1. magnesium telluride(010) surface in No. 59, 21.0 Å film: GGA-PBEsol ionization potential 5.77 eV
2. NaInSe2 in R-3m, (11-20) surface, 9.9 Å film: PBE0@PBE ionization potential 5.94 eV
3. Zn2AlNO2 in Cmc21, (100) surface, 9.5 Å film: PBEsol+D3(BJ) ionization potential 5.65 eV
4. K<sub>2</sub>CdSbH(010) surface in No. 11, 9.6 Å film: GGA-PBEsol ionization potential 3.44 eV
5. Na4TlI5 in Immm, (001) surface, 11.5 Å film: GGA-PBEsol ionization potential 4.92 eV
6. Li<sub>2</sub>TlAsI<sub>6</sub>, (11-20)-oriented film, about 11 Å thick (on the ordered crystal's own axes), with Cl for the outermost I: GGA-PBEsol (remark: doubtful: a label or description may not fit the structure that was computed) ionization potential 6.15 eV
7. NaLiSeO4 in I-4, (100) surface, 7.9 Å film: GGA-PBEsol ionization potential 7.51 eV
8. Sr<sub>2</sub>TiO<sub>3</sub>F<sub>2</sub>(100) surface in No. 129, 3.8 Å film: HSE12s ionization potential 7.27 eV
9. BaCaSn, (001)-oriented film, about 10 Å thick, with Mg for the outermost Ba: HSE ionization potential 3.34 eV
10. MgHgI<sub>2</sub>(11-20) surface in No. 166, 8.2 Å film: AM05 (remark: doubtful: the cells may differ in a second way, such as a distortion that only some of them made, so their differences needn't come from the stated change) ionization potential 4.77 eV
11. CoAs<sub>2</sub>O<sub>6</sub>(10-11) surface in No. 162, 6.1 Å film: HSE (remark: not the ground state) ionization potential 8.41 eV
12. MgCd<sub>2</sub>O<sub>3</sub>(010) surface in No. 9, 10.4 Å film: HSE ionization potential 6.39 eV
13. zinc monoselenide(101) surface in No. 136, 10.4 Å film: rev-vdW-DF2 ionization potential 5.90 eV [measured: ZnSe (F-43m): ionisation energy = 6.82 eV (vacuum-cleaved surface)]
14. FrMnBr3 in P63/mmc, (10-10) surface, 6.6 Å film: HSE12s (remark: not the ground state) ionization potential 6.17 eV
15. AgBiSF2 in Cmcm, (100) surface, 5.7 Å film: HSE ionization potential 7.22 eV
16. GaAlBAs<sub>3</sub>(100) surface in No. 44, 3.8 Å film: vdW-DF3-opt2 ionization potential 5.15 eV
17. BaS2 in C2/c, (010) surface, 9.4 Å film: HSE06@PBE ionization potential 5.03 eV
18. TlGaO<sub>2</sub>(010) surface in No. 46, 8.0 Å film: LDA ionization potential 4.79 eV
19. Mg<sub>3</sub>ZnO<sub>4</sub>(100) surface in No. 129, 7.5 Å film: vdW-DF3-opt2 ionization potential 4.62 eV
20. Cs2KI3, (11-20) film, about 10 Å thick ({110} on the underlying cubic axes), with Rb for the outermost Cs: HSEsol ionization potential 6.01 eV
21. HgZnS<sub>2</sub>(010) surface in No. 8, 3.9 Å film: r²SCAN ionization potential 6.00 eV
22. Cs<sub>2</sub>TiF<sub>4</sub>Cl<sub>2</sub>(010) surface in No. 12, 6.9 Å film: HSE ionization potential 8.02 eV
23. SrCuS<sub>2</sub>(001) surface in No. 63, 4.5 Å film: HSE ionization potential 5.64 eV
24. InGa<sub>2</sub>TeSe<sub>2</sub> in No. 8, 2D slab, 1 layer: r2SCAN+D3(BJ) (remark: doubtful) ionization potential 5.45 eV
25. BiSb5SeTe8 in Cm, sheet, 2 layers: LDA (remark: doubtful) ionization potential 5.00 eV
26. Ge<sub>2</sub>O<sub>3</sub>, 2D slab: r²SCAN ionization potential 6.26 eV
27. Ca<sub>2</sub>CdO<sub>3</sub>(001) surface in No. 71, 20.0 Å film: HISS ionization potential 4.50 eV
28. magnesium boronitride(110) surface in No. 123, 8.7 Å film: HSE12s ionization potential 4.40 eV
29. TiSn2S6 in R-3, sheet, 1 layer: r2SCAN+D3(BJ) ionization potential 7.05 eV
30. Ge<sub>2</sub>SnF<sub>8</sub> in No. 12, 2D slab, 2 layers: HSE ionization potential 7.83 eV
31. Ga<sub>3</sub>NPSb(11-20) surface in No. 156, 7.5 Å film: v2-sregTM ionization potential 4.90 eV
32. K<sub>2</sub>SCl<sub>4</sub>Br<sub>2</sub>(101) surface in No. 87, 5.7 Å film: HSE ionization potential 6.91 eV